Ca1 O6 Pb1 S1 in P312; MACE-MPA-0+D3(BJ) (machine-learned potential); average volume per atom 12.7 Å³ per atom
C1 N2 O1 S2 in P212121, at 4 GPa; GW (G0W0 from PBEsol); theoretical band-gap energy 3.76 eV
Hf1 S6 Ti2 in R-3; DD-r2SCANH; theoretical band-gap energy 0.97 eV
TlSbF4 in C2, +2% biaxial strain in the (001) plane; HISS; theoretical band-gap energy 5.85 eV
Li3 Na1 Te2 in P-4m2; PBEsol; theoretical smallest direct gap 2.513 eV
LuTiSbO6 in P312; SevenNet-0 (machine-learned potential); lowest Γ-point phonon frequency excluding acoustic modes (imaginary reported as negative) 100.6 cm⁻¹
Hg1 Mg1 S2 in R3m; r2SCAN; lowest Γ-point phonon frequency excluding acoustic modes (imaginary reported as negative) 44.72 cm⁻¹; in-plane (⊥ c) lattice thermal conductivity at room temperature 4.321 W/(m K); orientation-averaged phonon thermal conductivity at room temperature for isotopically pure material 3.477 W/(m K)
Al6 Ti1 V1 in P4/mmm; LDA; average volume per atom 14.6 Å³ per atom